Simulation summary

monoclinic MoSe8TiW2 (space group Cm); r²SCAN+D3(BJ); DOS near EF (about ±0.4 eV): 0.288 states/eV per atom
monoclinic AuBa8In2 (space group C2/m); HSE06 hybrid DFT; DOS near EF (about ±0.4 eV): 0.783 states/eV per atom
GeSi11C2 (space group R3m); HSE06 hybrid DFT; DOS near EF (about ±0.4 eV): 0.034 states/eV per atom
NiAs-type AuSn, Sc at the Au position (ScAu), 1 of 16 replaced; DFT (PBEsol); DOS near EF (about ±0.4 eV): 0.387 states/eV per atom
CdSe (space group Fm-3m), Si substituting for Se, 1 in 16; r2SCAN meta-GGA (remark: doubtful: the average over energy may be far from the value at the Fermi level itself, and can even change the other way); DOS near EF (about ±0.4 eV): 0.251 states/eV per atom
cubic F3FeK (space group Pm-3m), O at the F position (OF), 16.7% O doping; AM05; DOS near EF (about ±0.4 eV): 0.492 states/eV per atom; spin polarization near EF: -84.05 %; cell spin magnetic moment: 8.895 μ_B; highest spin moment of any atom: 3.437 μ_B
Pt7Al (space group Fm-3m); DFT-LDA; DOS near EF (about ±0.4 eV): 0.994 states/eV per atom
hexagonal B2Bi2Rh6Sn3 (space group P-62m), Fe at the Rh position (FeRh), 1 of 12 replaced; HSE03; DOS near EF (about ±0.4 eV): 0.334 states/eV per atom